First-principles data

Formula & Space group & Method & Result \\
\hline
HfIrAl & No. 189 & DFT (r2SCAN) & absolute value of eQV_zz/h at the aluminum nucleus 3.19 MHz; max. NQR freq. (Al) 0.895 MHz \\
SrUZrS$_6$ & No. 163 & r2SCAN+rVV10 & absolute value of eQV_zz/h at the sulfur nucleus 2.33 MHz; max. NQR freq. (S) 1.24 MHz \\
KCeCoF$_6$ & No. 163 & r2SCAN+U & absolute value of eQV_zz/h at the cobalt nucleus 96.5 MHz; max. NQR freq. (Co) 20.7 MHz; electric field gradient (EFG) V$_{zz}$ at fluorine nuclei 4.23 ×10²¹ V/m²; EFG asymmetry (F) 0.42 \\
Mg2NiRh5B2 & P4/mbm & DFT (r2SCAN) & absolute value of eQV_zz/h at the nickel nucleus 7.41 MHz; max. NQR freq. (Ni) 3.71 MHz; electric field gradient (EFG) V$_{zz}$ at boron nuclei 0.37 ×10²¹ V/m²; EFG asymmetry (B) 0.30; absolute value of eQV_zz/h at the boron nucleus 0.363 MHz; max. NQR freq. (B) 0.184 MHz \\
LiSr$_2$TcN$_4$ & No. 11 & DFT (r2SCAN) & absolute value of eQV_zz/h at the technetium nucleus 9.53 MHz; max. NQR freq. (Tc) 1.49 MHz \\
VSF3 & P21/c & r2SCAN+U & absolute value of eQV_zz/h at the sulfur nucleus 42.6 MHz; max. NQR freq. (S) 21.6 MHz \\
Tl$_2$AgCuBr$_6$ & No. 14 & r2SCAN+U+rVV10 & absolute value of eQV_zz/h at the copper nucleus 25.1 MHz; max. NQR freq. (Cu) 12.6 MHz \\
LaGaPoO$_6$ & No. 163 & DFT (r2SCAN) & absolute value of eQV_zz/h at the gallium nucleus 3.72 MHz; max. NQR freq. (Ga) 1.86 MHz; electric field gradient (EFG) V$_{zz}$ at polonium nuclei 6.64 ×10²¹ V/m²; EFG asymmetry (Po) 0.00; electric field gradient (EFG) V$_{zz}$ at oxygen nuclei 10.4 ×10²¹ V/m²; EFG asymmetry (O) 0.62 \\
V$_2$MnFeIr$_2$Al$_2$ & No. 115 & DFT (r2SCAN) & absolute value of eQV_zz/h at the manganese nucleus 0.950 MHz; max. NQR freq. (Mn) 0.285 MHz; electric field gradient (EFG) V$_{zz}$ at iron nuclei 1.13 ×10²¹ V/m²; EFG asymmetry (Fe) 0.00; electric field gradient (EFG) V$_{zz}$ at aluminum nuclei 0.19 ×10²¹ V/m²; EFG asymmetry (Al) 0.77 \\
double perovskite Ca$_2$InTaO$_6$ & - & DFT (r2SCAN) & absolute value of eQV_zz/h at the indium nucleus 38.0 MHz; max. NQR freq. (In) 5.83 MHz; electric field gradient (EFG) V$_{zz}$ at tantalum nuclei 4.35 ×10²¹ V/m²; EFG asymmetry (Ta) 0.94; absolute value of eQV_zz/h at the tantalum nucleus 333 MHz; max. NQR freq. (Ta) 64.7 MHz \\
Cs$_3$Br$_2$Cl & No. 71 & r2SCAN+rVV10 & absolute value of eQV_zz/h at the chlorine nucleus 0.860 MHz; max. NQR freq. (Cl) 0.468 MHz \\
Na$_2$NiBr$_4$ & No. 65 & r2SCAN+U+rVV10 & absolute value of eQV_zz/h at the nickel nucleus 3.95 MHz; max. NQR freq. (Ni) 1.97 MHz \\